EV93 run on (110) Y2ScAg surface (#123), 9.9 Å slab finished: computed band gap = 0.00 eV
r2SCAN+D3(BJ)+SOC run on RaGa2Br6 (#146), two-dimensional crystal, 2L finished: computed band gap = 3.72 eV